Computed values

At the r2SCAN + spin-orbit coupling level, n-type conduction in K2TeCl6 (potassium hexachlorotellurate(IV)) (P2_1/c) shows a thermoelectric power at 600 K and a carrier density of 1e+18 cm⁻³ of -679 μV K⁻¹, a thermoelectric power at 600 K and a carrier density of 1e+19 cm⁻³ of -481 μV K⁻¹, a thermoelectric power at 600 K and a carrier density of 1e+20 cm⁻³ of -287 μV K⁻¹ and a thermoelectric power at 600 K and a carrier density of 1e+21 cm⁻³ of -105 μV K⁻¹.
According to r²SCAN, BaGeB2Se6 (P1) (at 600 K) has a size of cubic forces relative to harmonic forces in per cent for classical thermal motion of 22, a percentage contribution of four-phonon processes to the scattering of heat-carrying phonons of 12 and a wave-like tunneling share of κL in percent of 14.
According to r2SCAN + spin-orbit coupling, holes in rhombohedral BiBa2SbO6 has a peak thermoelectric power factor per relaxation time at room temperature of 27 ×10¹⁰ W/(m K² s), a peak thermoelectric power factor per relaxation time at 600 K of 51 ×10¹⁰ W/(m K² s) and a peak thermoelectric power factor per relaxation time at 900 K of 67 ×10¹⁰ W/(m K² s).
At the r2SCAN+rVV10 level, ordered AuTe0.5S0.5 (Cm) (at 600 K) shows a frequency at which the normalised accumulated lattice thermal conductivity reaches 50% of 34 cm^-1 and a frequency at which the normalised accumulated lattice thermal conductivity reaches 90% of 80 cm^-1.